When Ti6In2Ge (space group P-62m) is calculated with DFT-r2SCAN, the electrons per atom (filled shells, Ti 3d) is 2.9, the band centre from the Fermi level (filled shells, Ti 3d) is -1.29 eV, the electrons per atom (filled shells, In 5s) is 1.2, the band centre from the Fermi level (filled shells, In 5s) is -6.07 eV, the electrons per atom (filled shells, In 5p) is 2.7 and the band centre from the Fermi level (filled shells, In 5p) is -2.33 eV.
When SrAgP3O9 (space group P-1) is calculated with DFT-r2SCAN, the electrons per atom (filled shells, Ag 4d) is 9.9, the band centre from the valence band top (filled shells, Ag 4d) is -1.02 eV, the electrons per atom (filled shells, P 3p) is 1.0, the band centre from the valence band top (filled shells, P 3p) is -6.39 eV, the electrons per atom (filled shells, O 2p) is 4.9 and the band centre from the valence band top (filled shells, O 2p) is -3.97 eV.
We ran DFT-r2SCAN on MgPdZnIn (space group Pmmm) and found that its electrons per atom (filled shells, Pd 4d) is 9.5, its band centre from the Fermi level (filled shells, Pd 4d) is -3.45 eV, its electrons per atom (filled shells, Zn 3d) is 10, its band centre from the Fermi level (filled shells, Zn 3d) is -7.93 eV, its electrons per atom (filled shells, In 5s) is 1.4 and its band centre from the Fermi level (filled shells, In 5s) is -6.35 eV.
When Rh2PtCu (space group I-4m2) is calculated with DFT-r2SCAN, the electrons per atom (filled shells, Rh 4d) is 8.2, the band centre from the Fermi level (filled shells, Rh 4d) is -2.82 eV, the electrons per atom (filled shells, Pt 5d) is 8.9, the band centre from the Fermi level (filled shells, Pt 5d) is -3.79 eV, the electrons per atom (filled shells, Cu 3d) is 9.7 and the band centre from the Fermi level (filled shells, Cu 3d) is -2.53 eV.